{"formula": "bare rutile SnO2(110)", "case": "ordered monolayer of the sulfonic acid C6H6O3S (R-SO3H → RSO3* + H*, R = phenyl, H* on a surface anion), 2.33 molecules per nm², 1 per cell", "xc": "optB88-vdW on rev-vdW-DF2 geometries", "remark": "this kind of calculation missed its lab check; sensitive to the slab's thickness; such changes were mostly too negative", "change in work function after coating, taken as the vacuum-level step with band bending neglected [eV]": -1.42}
{"formula": "bare (001)-oriented monoclinic HfO2 surface", "case": "ordered monolayer of the phosphonic acid C11H23O3P (R-PO(OH)2 → RPO3H* + H*, R = undec-10-enyl, H* on a surface anion), 3.79 × 10¹⁴ molecules/cm², 1 per cell", "xc": "rev-vdW-DF2", "remark": "this kind of calculation missed its lab check; such changes were mostly too negative; the surface may rebuild to a lower form; includes a rearrangement of the surface", "change in work function after coating, taken as the vacuum-level step with band bending neglected [eV]": -1.28}
{"formula": "clean β-Ga2O3(010) slab", "case": "ordered monolayer of the amine C6H7N (R-NH2 → RNH2*, R = phenyl), 2.91 × 10¹⁴ molecules/cm², 2 per cell", "xc": "rev-vdW-DF2", "remark": "this kind of calculation missed its lab check; such changes were mostly too negative", "change in work function after coating, taken as the vacuum-level step with band bending neglected [eV]": -1.48}
{"formula": "clean Co(0001)", "case": "ordered monolayer of the sulfonic acid C6H6O3S (R-SO3H → RSO3* + ½ H2, R = phenyl), 4.76 × 10¹⁴ molecules/cm², 2 per cell", "xc": "r2SCAN+rVV10 on rev-vdW-DF2 geometries", "remark": "this kind of calculation missed its lab check; such changes were mostly too negative", "work-function modification Δϕ due to the coating [eV]": -2.82}
{"formula": "clean Pt(111)", "case": "ordered monolayer of the sulfonic acid C4H10O3S (R-SO3H → RSO3* + ½ H2, R = butyl), 3.75 × 10¹⁴ molecules/cm², 1 per cell", "xc": "r2SCAN+rVV10 on rev-vdW-DF2 geometries", "remark": "this kind of calculation missed its lab check; such changes were mostly too negative", "work-function modification Δϕ due to the coating [eV]": -0.18}
{"formula": "bare WC(0001), ending in W", "case": "ordered monolayer of the amine C10H6F17N (R-NH2 → RNH2*, R = 1H,1H,2H,2H-perfluorodecyl), 2.28 × 10¹⁴ molecules/cm², 1 per cell", "xc": "rev-vdW-DF2", "remark": "this kind of calculation missed its lab check; such changes were mostly too negative", "work-function modification Δϕ due to the coating [eV]": -0.94}
{"formula": "bare NiAl(110) surface", "case": "ordered monolayer of the thiol C2H6S (R-SH → RS* + ½ H2, R = ethyl), 3.46 × 10¹⁴ molecules/cm², 2 per cell", "xc": "BEEF-vdW on rev-vdW-DF2 geometries", "remark": "this kind of calculation missed its lab check; such changes were mostly too negative", "work-function modification Δϕ due to the coating [eV]": -1.45}
{"formula": "bare CoSi2(111), ending in a Si-Co-Si trilayer", "case": "ordered monolayer of the carboxylic acid C11H5F17O2 (R-COOH → RCOO* + ½ H2, R = 1H,1H,2H,2H-perfluorodecyl), 2.34 × 10¹⁴ molecules/cm², 2 per cell", "xc": "r2SCAN+rVV10 on rev-vdW-DF2 geometries", "remark": "this kind of calculation missed its lab check; such changes were mostly too negative", "work-function modification Δϕ due to the coating [eV]": -1.24}